Computed values

Within r²SCAN, matlockite-type BaFCl (P4/nmm, no. 129) (at a pressure of 1.5 GPa) is found to have a harmonic average of the effective mass of holes over crystal directions of 1.511 m_e.

TaPb2FeO6 (C2/m, no. 12) was studied in r²SCAN (remark: doubtful), where its harmonic average of the effective mass of holes over crystal directions equals 0.787 m_e.

Within rVV10, GeSi2O6 (C2) (remark: doubtful) is found to have a harmonic average of the effective mass of holes over crystal directions of 3.318 m_e.

LiAsSe2 (Cm, no. 8) was studied in LDA, where its harmonic average of the effective mass of holes over crystal directions equals 0.270 m_e.

Within GGA-PBE, NbCu2KSe4 (Ama2, no. 40) (at a pressure of 4 GPa) (remark: doubtful) is found to have a harmonic average of the effective mass of holes over crystal directions of 0.910 m_e.

MgCd2Zn3O6 (Cm) was studied in GGA-PBEsol, where its harmonic average of the effective mass of holes over crystal directions equals 0.356 m_e.

TaPb2BiO6 (Pmm2, no. 25) was studied in GGA-PBEsol, where its harmonic average of the effective mass of holes over crystal directions equals 1.370 m_e.

ZrHfPb2O6 (Fm-3m, no. 225) (lattice parameters set to Pb2HfTiO6 values) was studied in GGA-PBEsol, where its harmonic average of the effective mass of holes over crystal directions equals 0.410 m_e.

GeBi3SbS7 (P3m1, no. 156) was studied in optB88-vdW, where its harmonic average of the effective mass of holes over crystal directions equals 0.457 m_e.

Within GFN1-xTB (tight binding), AlB4N5 (R3m, no. 160) (+2% equibiaxial strain in (10-10)) is found to have a harmonic average of the effective mass of holes over crystal directions of 2.729 m_e, an energy relative to the unstrained structure of 11.30 meV/atom and a mean biaxial stress (tension positive) of 12.58 GPa.

ordered SnSe1.5S0.5 (R-3m, no. 166) was studied in r²SCAN (remark: doubtful), where its harmonic average of the effective mass of holes over crystal directions equals 0.704 m_e.

TaPb2ScO6 (Amm2, no. 38) was studied in r²SCAN, where its harmonic average of the effective mass of holes over crystal directions equals 0.616 m_e.

Within GGA-PBE, NbTaO5 (Cm, no. 8) is found to have a harmonic average of the effective mass of holes over crystal directions of 2.174 m_e.

Within GGA-PBE, GaAgSeTe (Cc, no. 9) (-1.2% equibiaxial strain in (001)) is found to have a harmonic average of the effective mass of holes over crystal directions of 0.104 m_e.

Sn6SiO8 (P63mc) was studied in mBJ (remark: doubtful), where its harmonic average of the effective mass of holes over crystal directions equals 1.554 m_e.

La2TiO5 (Pnma) (-3% uniaxial strain along [100]) was studied in GGA-PBE, where its harmonic average of the effective mass of holes over crystal directions equals 2.625 m_e, its energy relative to the unstrained structure equals 4.947 meV/atom and its σ (uniaxial, tension positive) equals -3.127 GPa.

1:2 ordered perovskite barium magnesium niobate (at a pressure of 5 GPa) was studied in r²SCAN (remark: doubtful), where its harmonic average of the effective mass of holes over crystal directions equals 1.263 m_e.

Within GGA-PBEsol, MgSnGe2N4 (Cm, no. 8) (-1.2% equibiaxial strain in (001)) is found to have a harmonic average of the effective mass of holes over crystal directions of 0.784 m_e, an energy relative to the unstrained structure of 2.754 meV/atom and a mean biaxial stress (tension positive) of -2.632 GPa.

Ge2COS (Cc) (+0.75% biaxial strain in the (001) plane) was studied in MS2, where its harmonic average of the effective mass of holes over crystal directions equals 1.551 m_e.

Sn2CdMgO4 (P4mm, no. 99) was studied in LDA, where its harmonic average of the effective mass of holes over crystal directions equals 0.654 m_e.

Within LDA, PbGeSiN4 (Pm, no. 6) (remark: doubtful) is found to have a harmonic average of the effective mass of holes over crystal directions of 1.572 m_e.

GeBi4Te7 (P-3m1, no. 164) was studied in r²SCAN, where its harmonic average of the effective mass of holes over crystal directions equals 0.084 m_e.

ordered Ge0.5Si0.5O2 (P21, no. 4) was studied in LDA (remark: doubtful), where its harmonic average of the effective mass of holes over crystal directions equals 3.491 m_e.

Within LAK, CdCs2SeSO6 (R3m, no. 160) (at a pressure of 1.5 GPa) (remark: doubtful) is found to have a harmonic average of the effective mass of holes over crystal directions of 6.919 m_e.

PtRb2S2 (Immm, no. 71) ([100] axis strained uniaxially by -1.2%) was studied in r²SCAN (remark: doubtful), where its harmonic average of the effective mass of holes over crystal directions equals 1.466 m_e.

GaAl2InSe6 (Cm, no. 8) was studied in GGA-PBE, where its harmonic average of the effective mass of holes over crystal directions equals 0.793 m_e.

CdZn4O5 (Cm) (+1.6% biaxial strain in the (001) plane) was studied in GGA-PBEsol (remark: doubtful: the gap is so narrow that the bands may be inverted), where its harmonic average of the effective mass of holes over crystal directions equals 0.155 m_e.

ordered MoSe1.75Te0.25 (Pm, no. 6) (+3% equibiaxial strain in (001)) was studied in LDA, where its harmonic average of the effective mass of holes over crystal directions equals 0.793 m_e.

MoW2S5Se (Cm, no. 8) (+2% strain along the [010] axis, no transverse cell relaxation) was studied in GFN1-xTB (tight binding), where its harmonic average of the effective mass of holes over crystal directions equals 1.005 m_e.

baddeleyite-type hafnium oxide ((001) plane strained biaxially by +2.4%, remaining dimensions unchanged) was studied in GGA-PBE, where its harmonic average of the effective mass of holes over crystal directions equals 2.301 m_e.

Within r²SCAN, SnSi5 (P21/m, no. 11) is found to have a harmonic average of the effective mass of holes over crystal directions of 0.242 m_e.

chalcopyrite magnesium germanium phosphide (lattice parameters set to MgSiP2 values) was studied in GLLB-SC, where its harmonic average of the effective mass of holes over crystal directions equals 0.330 m_e.